Computed values

At the scalar-relativistic MP2 level, an isolated pair of neutral Br and Lu atoms (lowest electronic state found, relative to the separate atoms) (remark: not checked against measurements) shows an interaction energy (2.2 Å apart) of -4.452 eV.